Computed values

| compound | system | theory | remark | C_Q(¹⁷O) [MHz] | EFG tensor asymmetry |
|---|---|---|---|---|---|
| amorphous InGaZnO4 | O atom (neighbours Ga at 1.93 Å (which has 4 O), Zn at 2.04 Å (4 O), In at 2.07 Å (5 O), In at 2.45 Å (3 O); 3.47 Å from the defect) at an O vacancy holding one H (charge -1; as H on metal; the missing O was bonded to 1 Ga and 2 Zn; nearest metals Ga at 1.8 Å, Zn at 2.1 Å, In at 2.5 Å, Zn at 3.0 Å and Zn at 3.4 Å) | r2SCAN meta-GGA | such values missed their lab check; a learned potential made the glass; metals trap two of the electrons, and in HSE06 such forms are almost never as stable as charge +1; includes a lasting rearrangement of the glass | -2.14 | 0.68 |